- low-cristobalite SiO2(101) carrying 4.9 single (Q³) SiOH groups per 100 Å², reaction O-AlMe2* + OH → O-AlMe(OH)* + Me (ligand's substitution by a radical; following O-H* + AlMe3 → O-AlMe2* + CH4; the grafted Al is bonded to one O and one OH of the surface), 1.63 nm² supercell: RPBE//r²SCAN+rVV10 (remark: not checked against measurements) E(TS) − E(separated reactants) -2.06 eV, reverse barrier (from an intermediate) 0.17 eV, effective barrier with desorption included (largest climb from any state to a later one along the reaction path) 0.09 eV
- bare Cu(111) slab, reaction HfCp(NMe2)3 → Hf(C5H5)(NMe2)2* + NMe2* (HfCp(NMe2)3 = (cyclopentadienyl)tris(dimethylamido)hafnium) at a full inhibitor layer of pyrrole (bound by pyrrole → C4H4N* + ½ H2; 4.0 per nm²), 1.48 nm² supercell: rev-vdW-DF2//r²SCAN+rVV10 (remark: not checked against measurements; an unconfirmed saddle; the inhibitors move aside, over an unknown barrier) transition-state energy referenced to the reactants at infinite separation 0.69 eV, Ea from the adsorbed state 1.51 eV, inhibitor-induced shift in transition-state energy (inhibited minus uninhibited surface, each at its best site) 0.88 eV
- Cu2O(100) model of the Cu native oxide, with 5.6 bridging OH sites per nm², reaction [C6H6N]* + HfCl4 → Cl* + [C6H6N]HfCl3 at a full inhibitor layer of aniline (bound by aniline + OH* → C6H6N* + H2O; 4.2 per nm²), less one molecule per cell,, 1.43 nm² supercell: optB88-vdW//r²SCAN+rVV10 (remark: not checked against measurements; a surface atom is drawn up, over an unknown barrier; from a constrained structure, not a true saddle; the products lie above the transition state) transition-state energy referenced to the reactants at infinite separation -0.19 eV
- bare W(110) slab, reaction [C3H7O]* + HfCp(NMe2)3 → NMe2* + [C3H7O]Hf(C5H5)(NMe2)2 (HfCp(NMe2)3 = (cyclopentadienyl)tris(dimethylamido)hafnium) at a full inhibitor layer of isopropanol (bound by iPrOH → C3H7O* + ½ H2; 4.0 per nm²), less one molecule per cell,, 1.48 nm² supercell: rev-vdW-DF2//r²SCAN+rVV10 (remark: not checked against measurements; the top may be a constrained point on the way into the layer) transition-state energy referenced to the reactants at infinite separation 0.49 eV